When Ni(iPr-amd)2 adsorbed on Al/Ni-terminated NiAl(110) precovered with 21.9 Ni per nm² (1.64 nm² cell, iPr-amd: N,N'-diisopropylacetamidinate) is calculated with rev-vdW-DF2, the shortest bond from adsorbate Ni to surface Ni is 2.33 Å, the nearest-neighbour N_ads–Ni_surf distance is 1.91 Å, the maximum C-C bond length within the adsorbate is 1.54 Å, the longest Ni–N bond in the adsorbed species is 1.93 Å and the longest C–N bond in the adsorbed species is 1.51 Å. We ran transition-state theory on ωB97M-V//r2SCAN+rVV10 on the reaction O-H* + HfI4 → O-HfI3* + HI at a full inhibitor layer of acetic acid (bound by AcOH + OH* → C2H3O2* + H2O; 3.4 per nm²) on a-SiO2 with an OH site density of 4.1 sites/nm² (1.45 nm² supercell, gas pressure 10 Pa) (remark: not checked against measurements; a higher saddle may lie on the way; an unconfirmed saddle; one patch of a glass that a learned potential made; the slab has a lower form; with estimated vibrations) and found that its Arrhenius activation energy referenced to the adsorbed state at 250 °C is 0.75 eV, its base-10 logarithm of the unimolecular rate constant from the adsorbed state in s⁻¹ at 250 °C is 5.9, its log10(k_rev/s⁻¹) at 250 °C is 7.6 and its log10 of the reactive sticking probability at 250 °C is 0.0. When the reaction Mo(PhEt)2 → C16H19Mo* + H* (by C-H scission; Mo(PhEt)2 = bis(ethylbenzene)molybdenum) at a full inhibitor layer of (dimethylamino)trimethylsilane (bound by SiMe3(NMe2) → SiC5H14N* + ½ H2; 2.0 per nm²) on bare W(110) (1.48 nm² cell, gas at 10 Pa) is calculated with transition-state theory on r2SCAN+rVV10 (remark: not checked against measurements; a structure isn't fully relaxed; an unconfirmed saddle; assumes that the H is carried off; other bonds change too; the inhibitors move aside, over an unknown barrier; with estimated vibrations), the log10 of net reaction events per site per second at 150 °C, disregarding competing reactions is -4.0, the log10 of net reaction events per site per second at 250 °C, disregarding competing reactions is -3.8 and the log10 of net reaction events per site per second at 350 °C, disregarding competing reactions is -3.7. When the gas-phase reaction Hf(CH3)2Cp2 + SiH3NHSiH3 → Hf(N(SiH3)2)(CH3)Cp2 + CH4 (second reactant: a molecular model of an imide bridge; surface modeled: silicon nitride) is calculated with ωB97M-V//ωB97X-D3(BJ) (remark: not checked against measurements), the reaction enthalpy ΔH_r (298 K) is -122.5 kJ mol⁻¹, the reaction free energy ΔG at 100 °C and 1 bar is -101.6 kJ mol⁻¹, the reaction free energy ΔG at 200 °C and 1 bar is -95.8 kJ mol⁻¹, the reaction free energy ΔG at 300 °C and 1 bar is -89.8 kJ mol⁻¹ and the reaction free energy ΔG at 400 °C and 1 bar is -83.6 kJ mol⁻¹. We ran r2SCAN molecular dynamics on the recoil ejection of Ti from the surface of initially bare TiN(100), then modified (N replaced by O: 8.4 per nm²) (kick along the outward normal to the Ti atom, which has 2 Ti-N and 3 Ti-O bonds to the surface and lies 0.36 Å below the highest atom, 0.71 nm² cell at 0 K) (remark: not checked against measurements; the free atom's calculated spin isn't the real one's; from the kinematics of one elastic head-on hit from behind, so not a sputtering threshold) and found that its lowest helium ion kinetic energy that can impart the threshold recoil is 23.2 eV, its lowest neon ion kinetic energy that can impart the threshold recoil is 7.91 eV, its lowest argon ion kinetic energy that can impart the threshold recoil is 6.65 eV, its lowest krypton ion kinetic energy that can impart the threshold recoil is 7.13 eV, its lowest xenon ion kinetic energy that can impart the threshold recoil is 8.42 eV and its critical electron-beam energy for recoil ejection is 128 keV. When aqueous-phase [WO2(C2H4O2)2(OH)2] (distorted octahedral, singlet, ligand bound by 2 carboxyl O, protonated at carboxyl O ×2; ligand, in any protonation state: acetate) is calculated with B3LYP-D4/C-PCM with no outer waters, the O–H bond length of the H with the most positive partial charge is 0.971 Å, the zero-point energy (ZPE) is 415.8 kJ mol⁻¹ and the CN_W is 6. We ran r2SCAN+SOC + Boltzmann transport with a constant mean free path on La2Cu2In (P4/mbm) (cell and coordinates from the r²SCAN meta-GGA) (remark: the same calculation in r2SCAN missed its lab check; the mean Hall coefficient's sign depends on the scattering that is assumed) and found that its ordinary Hall effect (OHE) coefficient in a weak a-axis magnetic field at 295 K (negative for electrons) is 0.507 ×10⁻¹⁰ m³/C, its ordinary weak-field Hall coefficient at 295 K with the field along the c axis (negative for electron-like carriers) is 2.83 ×10⁻¹⁰ m³/C and its direction-averaged initial slope dρ_H/dB of the ordinary Hall resistivity at 295 K (negative if electron-like) is 1.28 ×10⁻¹⁰ m³/C. When gaseous Ni(NH2) (name: amidonickel) is calculated with ωB97M-V//ωB97X-D3(BJ) (remark: a ground state's spin is unsure), the contribution of nickel 4s atomic orbitals to the molecular orbital holding the excess electron in the relaxed anion is 60 %, the contribution of nitrogen 2p atomic orbitals to the molecular orbital holding the excess electron in the relaxed anion is 8 %, the contribution of nitrogen 2s atomic orbitals to the molecular orbital holding the excess electron in the relaxed anion is 5 %, the contribution of nickel 3d atomic orbitals to the molecular orbital holding the excess electron in the relaxed anion is 4 %, the fraction of the relaxed anion's excess-electron orbital outside the occupied free-atom shells is 23 % and the r_rms of the extra electron's orbital in the relaxed anion is 2.3 Å. We ran DD-r2SCAN + one-dimensional multiphonon theory with HSE06 coupling on vanadium incorporated on the Hf sublattice in baddeleyite-type hafnia (total magnetization (μB): 1 for q = 0, 2 for q = -1) (remark: the host also self-traps holes; from an extrapolated curve; other routes probably dominate; such values missed their lab check badly, and real capture can be far faster) and found that its direct NMP hole capture cross section, 300 K, charge state -1 is 2.1e-19 cm². When RhH(CO)2_ads on rhodium (111) is calculated with rev-vdW-DF2, the Rh–H bond distance in the adsorbate is 1.71 Å. When the gas-phase dissociative ionization e⁻ + tBuBr → CH3CBr(CH2)CH3⁺ (rearranged) + H + 2 e⁻ (parent molecule: tert-butyl bromide) is calculated with CCSD(T)//ωB97X-D3(BJ), the E_th (thermochemical, 0 K) is 11.19 eV. When one He atom in a-SiBCN (8 at.% H, Si28B24N54C8H10 supercell) (one cell's bottleneck, 4 Si/5 B/9 N ring, center 1.82 Å from nearest pristine-glass atom, min. contact 1.91 Å (He–H)) is calculated with transition-state theory on r2SCAN+rVV10 (remark: not checked against measurements; the glass is a bond-switching model; uncertain by an order of magnitude or more; a real film may be far more permeable), the base-10 logarithm of the gas permeability of that cell in mol/(m·s·Pa) at 25 °C in the dilute limit is -15.1, the base-10 logarithm of the gas permeability of that cell in mol/(m·s·Pa) at 200 °C in the dilute limit is -14.3 and the base-10 logarithm of the gas permeability of that cell in mol/(m·s·Pa) at 400 °C in the dilute limit is -13.8. When HfCl4 adsorbed on a full inhibitor layer of aniline (bound by aniline + OH* → C6H6N* + H2O; 2.3 per nm²), less one molecule per cell, on hydroxylated monoclinic ZrO2(-111) facet bearing 4.5 bridging OH groups per square nanometer (1.33 nm² supercell, gas pressure 10 Pa) is calculated with transition-state theory on r2SCAN+rVV10 (remark: not checked against measurements; with estimated vibrations), the common logarithm of the fraction of sites occupied by the intact molecule at equilibrium at 250 °C, disregarding reactions is 0.0. We ran r2SCAN+rVV10 + harmonic transition-state theory on rescaled r2SCAN geometries and vibrations on O migration by the interstitial mechanism in NbAl3 (I4/mmm) (in the slowest direction, along [001]) (remark: not checked against measurements) and found that its log₁₀ D (D in m²/s) at 100 °C is -24.8, its log₁₀ D (D in m²/s) at 400 °C is -16.4, its log₁₀ D (D in m²/s) at 800 °C is -12.5, its Arrhenius activation energy E_a of diffusion at 400 °C is 1.39 eV and its log10 of the diffusion pre-exponential factor D_0 (m²/s) at 400 °C is -6.0. We ran ωB97M(2)//PBE0-D3(BJ) on the gas-phase reaction TaCl4(NEtMe) → TaCl3(NEtMe) + Cl and found that its bond strength as the dissociation enthalpy at T = 298 K is 367.4 kJ mol⁻¹. When the Cl–Cr pair (neutral atoms, isolated) (lowest-energy state found, with respect to the isolated atoms) is calculated with scalar-relativistic CCSD(T) (remark: not checked against measurements; less sure, as one determinant describes the pair poorly), the E_int at R = 2 Å is -3.410 eV. We ran harmonic transition-state theory on RPBE//rev-vdW-DF2 on the reaction RuO(Cp)* → Ru(Cp)* + O* on Ru(10-11) and found that its log10 of the rate constant of the forward reaction in s⁻¹ at 200 °C is 11.4, its log10 of the rate constant of the forward reaction in s⁻¹ at 300 °C is 11.6, its log10 of the rate constant of the forward reaction in s⁻¹ at 400 °C is 11.8 and its log10 of the reverse rate constant in s⁻¹ at 300 °C, per site at unit coverages is 5.7. When fluorine substituting for oxygen in amorphous indium gallium oxide with In:Ga = 3:1 (charge -1, as a fluoride ion, with two electrons trapped near it, with F bonded to In at 2.18 Å, In at 2.19 Å, In at 2.37 Å) is calculated with DFT (r2SCAN) (remark: a learned potential made the glass; in a larger cell the conduction band may take its electrons), the highest harmonic wavenumber of the defect with the host atoms frozen is 406 cm-1 and the atoms-in-molecules (AIM) charge on that fluorine atom is -0.80 e. When an O atom (bonded to 1 Ga and 3 Zn; 3.84 Å from the defect) at interstitial H (charge -1; as a hydroxyl; nearest metals Zn at 2.4 Å, Zn at 2.4 Å, Zn at 2.4 Å, Ga at 2.9 Å and Zn at 2.9 Å) in a-Ga-Zn-O (cation ratio Ga:Zn = 1:5) is calculated with HSE06 on r2SCAN geometries (remark: such values missed their lab check; a learned potential made the glass; metals trap two of the electrons, and in HSE06 such forms are almost never as stable as charge +1; the sign means little, as η is near 1), the nuclear quadrupole coupling constant C_Q of ¹⁷O is -1.92 MHz. When Zn incorporated on the C sublattice (ZnC) in 4H-silicon carbide (at the 2b Wyckoff position with 4 Si nearest neighbours, average distance 1.88 Å) is calculated with hybrid DFT (HSE06), the d_min(Zn–Si), q = +1 is 2.21 Å, the Δr(Zn) from the lattice site, q = +1 is 0.01 Å, the d_min(Zn–Si), q = 0 is 2.14 Å, the Δr(Zn) from the lattice site, q = 0 is 0.08 Å, the d_min(Zn–Si), q = -1 is 2.12 Å and the Δr(Zn) from the lattice site, q = -1 is 0.06 Å. When the rupture of the Si–N linkage of Si(NHSiH3)3-NH2, a molecular model of silicon nitride, by F⁻ together with NH4⁺ in aqueous medium (3 extra explicit H2O, [preassociated etchant] = 1 M, associative mechanism) is calculated with ωB97M-V/SMD//B3LYP-D4 (remark: this method missed its lab check), the Gibbs free energy of association of the separated reactants into the reactant complex at 25 °C is 30.2 kJ mol⁻¹, the Gibbs free energy of the first transition state (Si-F bond formation) relative to the separated reactants at 25 °C is 45.1 kJ mol⁻¹, the ΔG_IM relative to the sum of the isolated reactants (adduct intermediate, T = 25 °C) is -13.6 kJ mol⁻¹, the free energy of the second transition state (Si–N bond breaking) relative to the isolated reactants at 25 °C is 5.2 kJ mol⁻¹ and the ΔG_PC relative to isolated reactants (T = 25 °C) is -20.9 kJ mol⁻¹. We ran PBE0-D3(BJ)//ωB97X-D3(BJ) on the gas-phase reaction HfCpCl3 + Si(NH2)3 → HfCpCl2 + SiCl(NH2)3 (second reactant: a molecular model of a K centre, which is a threefold Si with an unpaired electron; surface modeled: silicon nitride) (remark: not checked against measurements; the saddle lies below the separated products; another of the model's groups binds in the highest saddle, which may lie too low; a far lower saddle may exist; strong spin-orbit coupling is left out) and found that its 298 K activation enthalpy for the doublet channel measured from the separated-reactant asymptote is -9.5 kJ mol⁻¹. We ran PBE0-D3(BJ)//ωB97X-D3(BJ) on gaseous MoO2(NMe2)2 (name: bis(dimethylamido)dioxomolybdenum) (remark: not checked against measurements) and found that its IP_vert is 8.01 eV, its first adiabatic ionization energy is 7.79 eV, its adiabatic electron affinity is 0.93 eV and its vertical detachment energy of the anion is 1.76 eV. When SnO2 (P42/mnm) with Nb on 4.17% of the Sn sites (1.1×10²¹ cm⁻³) (periodic array of neutral dopants, at the undoped r2SCAN lattice, no spin-orbit coupling) is calculated with TASK on r2SCAN geometries (remark: the same calculation in HSE06 missed its lab check; dopant states pin the Fermi level, so the carrier count is an estimate), the E_F − E_V is 3.064 eV and the increase in the optical gap ΔE_g,opt is 0.450 eV.